First-principles data

At the RPBE on rescaled r2SCAN geometries level, interstitial F in Ru in P63/mmc (under 1 bar each of HF and H2, if no compound forms) (remark: not checked against measurements) shows a log10 of the equilibrium concentration of dissolved F in atoms per host atom at 100 °C of -89.6, a log10 of the equilibrium concentration of dissolved F in atoms per host atom at 400 °C of -51.8 and a log10 of the equilibrium concentration of dissolved F in atoms per host atom at 800 °C of -34.2.